Calculated properties

compound	system	theory	remark	separation above the conduction band edge of the valley at 0.33 of the way from Γ to Z, undoped host [eV]	variation with doping of E_c − E_CBM for the valley at 0.33 of the way from Γ to Z [eV]
Tl-doped Si3Ge (P-4m2, 6.25% of Ge sites substituted, 7.5×10²⁰ cm⁻³)	ordered alloy, neutral dopants in a periodic supercell, undoped r2SCAN lattice parameters, without SOC	LAK on r2SCAN geometries	not checked against measurements	0.156	0.012
In-doped Si3Ge (P-4m2, 3.12% of Ge sites substituted, 3.8×10²⁰ cm⁻³)	ordered alloy, neutral dopants in a periodic supercell, undoped r2SCAN lattice parameters, without SOC	TASK on r2SCAN geometries	not checked against measurements	0.254	0.000
Se-doped Si3Ge (P-4m2, 2.08% of Si sites substituted, 7.5×10²⁰ cm⁻³)	long-range-ordered alloy, q = 0 dopant with periodic images, nearest neighbors 2 Si and 2 Ge, r2SCAN lattice of the undoped host, site point group mm2, no SOC	DFT (r2SCAN)	not checked against measurements; another form is close in energy, and other methods may prefer it; its carriers are neither clearly free nor bound	0.189	-0.186